First-principles data

Calculations on Nb_2 on clean C54 TiSi₂(001) (most stable structure found, including reactions with the surface) with GGA-PBEsol (remark: the same calculation in r2SCAN+rVV10 missed its lab check; may include a change of the surface itself; it reacts with the surface, and a lower structure may well be missing; the program warned about an electronic state; the thin slab distorts; the surface is metastable, as it has a lower form) yield a binding energy per atom relative to free atoms (positive = bound) of 7.36 eV. With r²SCAN, we obtain for an O atom (bonded to 2 In and 2 Zn; to 2 In and 1 Zn without the defect; 2.75 Å from the defect) at interstitial H (charge -1; as a hydroxyl; nearest metals Zn at 2.4 Å, Zn at 2.4 Å, Zn at 2.4 Å, Zn at 2.4 Å and In at 2.5 Å) in amorphous In-Zn oxide (In:Zn = 1:2) (remark: not checked against measurements; a learned potential made the glass; it may ionize in a larger cell; metals trap two of the electrons, and in HSE06 such forms are almost never as stable as charge +1; without the cell's charged background, about 0.2 eV higher per unit of positive charge; with the core hole its sign may differ) an O 1s binding energy shift without final-state effects, relative to the O average in the defect-free film of -0.30 eV and an initial-state contribution to the O 1s binding energy shift, referenced to the same atom with no defect present of 0.17 eV. With LDA, we obtain for hexagonal Al₀.₇₅Sc₀.₂₅N (layered, basal planes fixed flat) with site occupancies of 8.33% Si (cation) and 8.33% C (anion) (fully relaxed, single Al₃₂Sc₁₂Si₄C₄N₄₄ SQS) (remark: not checked against measurements) an energy above the wurtzite phase of 120.5 meV per formula unit. With ωB97M-V/SMD//B3LYP-D4, we obtain for NH₃-assisted hydrolysis of the Si–N bond in the SiCN cluster model Si(CH₂SiH₃)(OH)₂-NHSiH₃ in aqueous solution (with 3 extra explicit water molecules and 1 M etchant, via an associative route other than the lowest route identified) (remark: this method missed its lab check; ωB97M-V's Si-N barriers are far below those from measured etch rates) a Δ‡G at 25 °C (greatest increase from the reactants or any preceding local minimum) of 84.6 kJ/mol. Calculations on the etch step (*Ge)(*GeH)Ge(OH)2 + H2O(g) → (*GeH)Ge(OH)3 + *GeH (H2O breaking the Ge-Ge back bond; once the site has reacted with 1 H2O) on hydrogen-terminated germanium (110) with one Ge-H bond per top-layer atom (1.36 nm² surface cell) with HSE06-D3(BJ)//r²SCAN+rVV10 with a ωB97M-V cluster correction (remark: r2SCAN+rVV10 missed its lab check on barriers) yield an activation energy Ea with respect to the adsorbed reactant state of 1.25 eV, a barrier height relative to the separated reactants of 0.81 eV and a reverse barrier of 1.26 eV. Calculations on an O atom (neighbours In at 2.13 Å (which has 5 O), In at 2.16 Å (5 O), In at 2.28 Å (6 O), In at 2.38 Å (5 O); 2.61 Å from the defect) at interstitial H (charge -1; as H on metal; nearest metals In at 1.9 Å, In at 1.9 Å, In at 2.3 Å, In at 3.0 Å and Zn at 3.6 Å) in amorphous In-Zn mixed oxide with a molar In-to-Zn ratio of 5:1 with HSE06 on r²SCAN geometries (remark: such values missed their lab check; a learned potential made the glass; usually not the lowest form at this charge) yield a ¹⁷O NMR quadrupolar coupling parameter C_Q of 3.30 MHz and an electric field gradient asymmetry parameter of 0.13. With r²SCAN, we obtain for molybdenum at the aluminum position in InAl₃P₄ (space group P4̄3m, no. 215) (ordered phase of the alloy) (remark: this charge state isn't settled) a molybdenum Bader net charge at a total defect charge of 0 of 1.01 e and a molybdenum Bader net charge at a total defect charge of -1 of 0.80 e. With rev-vdW-DF2, we obtain for an ordered monolayer of the carboxylic acid C5H10O2 (R-COOH → RCOO* + ½ H2, R = butyl) on bare Al(111) (3.63 molecules per nm², 1 per cell) (remark: this kind of calculation missed its lab check) a film thickness from the topmost atom of the uncoated substrate to the topmost atom of the monolayer, ignoring hydrogen of 5.1 angstrom. With optB86b-vdW on r²SCAN geometries, we obtain for vacancy-mediated lithium diffusion in hafnium diboride (space group P6/mmm, no. 191) (substitutional on the Hf site, paired with a Hf vacancy, chemical potentials limited by the elemental phases or spontaneous vacancy formation, competing compounds neglected) (remark: the same calculation in r2SCAN missed its lab check; may not be converged with the cell's size; diffusion in real samples may be far faster) a Q with thermal equilibrium vacancies (Hf-rich limit) of 10.14 eV and a Q with thermal equilibrium vacancies (B-rich limit) of 7.02 eV. Calculations on a short-circuited metal-ferroelectric-metal capacitor with (001)-oriented Pca21 Hf₀.₅Zr₀.₅O₂ and RuAl(110) electrodes (8 cation planes thick, ordered alloy, CsCl-type RuAl strained to fit the film, abrupt single-domain model, polarization counted from cubic fluorite, with 1/2 O removed for each outermost cation at its top interface, polarized toward the top interface) with r²SCAN+rVV10 (remark: not checked against measurements) yield an out-of-plane internal field E_int in the film (positive if parallel to the polarization) of -0.2 MV/cm. Calculations on the niobium–oxygen complex (Nb_W–O_Se) in 2H-tungsten diselenide (2H polytype, at the measured lattice, charge -1, Cs symmetry, local vibrational mode: the 2nd highest of 5) with r²SCAN yield a vibrational frequency in the harmonic approximation of 494 cm^-1 and a harmonic wavenumber after ¹⁶O → ¹⁸O isotopic substitution of the defect's oxygen of 467 cm^-1. Calculations on the protonolysis reaction Mo(CH₃O)Cl₃(g) + CH₃OH(g) → Mo(CH₃O)₂Cl₂(g) + HCl(g) with ωB97X-D3(BJ) yield a d(Mo–O) of the new bond in the first product of 1.84 angstrom, a Mayer bond index for the Mo-O bond formed in the first product of 1.00, a Hirshfeld partial charge on the Mo atom of the first product of 0.74 e, a r(H–Cl) for the bond formed in the second product of 1.28 angstrom and a Mayer bond order of the new H-Cl bond in the second product of 0.99. Calculations on an O atom (bonded to 1 In, 2 Ga and 1 Zn; 3.79 Å from the defect) at an O vacancy with one H 3.4 Å away (charge -1; as H on metal; the missing O was bonded to 2 Ga and 2 Zn; the metals nearest to the vacant site are Zn at 1.3 Å, Zn at 1.6 Å, Ga at 2.3 Å, In at 2.8 Å and Ga at 3.2 Å) in a-InGaZnO₄ obtained at a quenching rate of 3 K ps⁻¹ with r²SCAN (remark: such values missed their lab check; a learned potential made the glass; it may ionize in a larger cell; metals trap two of the electrons, and in HSE06 such forms are almost never as stable as charge +1; the sign means little, as η is near 1) yield a ¹⁷O NMR quadrupolar coupling parameter C_Q of -3.05 MHz and an electric field gradient asymmetry parameter of 0.90. Calculations on the reaction HCOOH* → CHOH* + O* on Mo(321) precovered with 1.2 C6H6 per nm² (1.67 nm² cell) with harmonic transition-state theory on RPBE//rev-vdW-DF2 yield a log₁₀ of the forward rate constant kf (s⁻¹) at 200 °C of 2.5, a log₁₀ of the forward rate constant kf (s⁻¹) at 300 °C of 4.3, a log₁₀ of the forward rate constant kf (s⁻¹) at 400 °C of 5.6 and a log10 of the reverse rate coefficient in s⁻¹ per surface site at 300 °C, for unit coverages of the reacting species of -5.8. With HSE, we obtain for the boron–beryllium complex (B_C–Be_Si) in 4H-silicon carbide (space group P6₃mc, no. 186) (lowest-energy structure taken separately for each charge) (remark: the pair may not be bound; not checked against measurements) an Ω_rel for q = -3 with EF at the valence-band maximum of 4.8 Å3, a charge-state -3 relaxation volume, Fermi level pinned to the conduction band edge of 3.7 Å3, a dE_f/dε_∥ ((001) biaxial strain, tension positive, charge state -3, EF = E_VBM) of -33 meV/%, a strain derivative of the defect formation energy for uniaxial stress along [100] (tensile strain positive), charge state -3, EF at the VBM, minimum over defect orientations of -15 meV/% and a strain coefficient of the formation energy (tension positive) for uniaxial loading along [100] with free lateral relaxation, most positive over orientations, charge -3, Fermi level at EV of -13 meV/%. With PBEsol on HSE06 geometries, we obtain for the hafnium–vacancy complex (Hf_Ge–Vac_O) in α-quartz germanium oxide (charge +1, spin 1/2, about C1 symmetry, nucleus: Hf with 5 O at 1.88 to 2.40 Å, part of the defect, 4.49 Å from the atom with the most spin) (remark: this charge is never the stable one) a Voronoi spin population of the atom of 0.000 electrons. Calculations on a Si dangling bond (backed by three Si, a centre of the Pb family) with added H near the interface of Si(110)/SiO₂/HfO₂ system (interface 1 (SiO₂ on the upper Si(110) face), 0.9 Å into the Si) with HSE (remark: one site in one model) yield a total spin magnetization in charge state 0 of 0.00 Bohr magnetons. With HISS, we obtain for an N vacancy near the interface of SiO₂ on polar GaN surfaces (0.7 Å into the GaN from interface 2, the N face, (000-1), of GaN against SiO2, at a site bonded to 3 Ga + 1 Si, Fermi level at the VBM of GaN, against N2 molecules) (remark: one site in one model; the defect moves or rebonds away from this site; not checked against measurements) an E_form(q = +2) of -0.54 eV and an E_form(q = +1) of -0.03 eV. Calculations on gaseous Y(OAc)3 (name: tris(acetato)yttrium) with ωB97X-D3(BJ) yield a center–ligand internuclear distance R(Y–O) of 2.291 angstrom, a smallest angle between two Y–O bonds at the same Y atom of 57 deg and a largest ∠O–Y–O of 145 deg. Calculations on the boron–nitrogen complex (B_Ga–Nᵢ) in wurtzite gallium(III) nitride (space group P6₃mc, no. 186) (charge -1, Cs symmetry, local vibrational mode: the highest of 10, shared by the defect's N and B) with HSE06 at r²SCAN's lattice yield a vibrational frequency in the harmonic approximation of 1280 cm^-1. With transition-state theory on rev-vdW-DF2//r²SCAN+rVV10, we obtain for the reaction O-H* + SiCl4 + NH3 → O-SiCl3* + NH3·HCl (first ligand exchange) on α-cristobalite SiO₂(101) slab with 4.9 single Si–OH groups per square nanometer of surface (1.63 nm² supercell) (remark: r2SCAN+rVV10 missed its lab check on barriers) a log_10 k(100 °C) for barrier crossing by the adsorbed reactant (k in s⁻¹) of 6.4, a log_10 k(200 °C) for barrier crossing by the adsorbed reactant (k in s⁻¹) of 7.4, a log_10 k(300 °C) for barrier crossing by the adsorbed reactant (k in s⁻¹) of 8.0 and a log_10 k(400 °C) for barrier crossing by the adsorbed reactant (k in s⁻¹) of 8.4. With B3LYP-D4/C-PCM, we obtain for the third transition state in the aqueous oxidation of the Si-Ge bond of Si(OH)-Ge at a corner of a ten-atom cage cut from silicon and capped with H, as on a (111) face, with Si elsewhere (a cluster model of SiGe) by H2O2 (3 further explicit waters, etchant at 1 mol/L, multistep oxidation; at this point: Ge-O forms, Si-Ge breaks, O-O breaks and 3 H transfers) a d(Si–Ge) for the bond to the leaving group of 2.584 angstrom and a magnitude of the imaginary frequency ν‡ of 363 cm^-1. With HSE06 on r²SCAN geometries, we obtain for a Ga atom (bonded to 4 O; 3.47 Å from the defect) at interstitial H (charge +1; as a hydroxyl; nearest metals In at 2.5 Å, In at 2.7 Å, In at 2.9 Å, In at 3.2 Å and In at 3.3 Å) in amorphous In-Ga mixed oxide with a molar In-to-Ga ratio of 3:1 (remark: such values missed their lab check; a learned potential made the glass) a ⁷¹Ga C_Q of -10.2 MHz. Calculations on a single F adatom on bare InAs(110) with r²SCAN+rVV10 (remark: this method missed its lab check on barriers) yield an activation energy for adatom hopping along the easiest direction of 0.315 eV.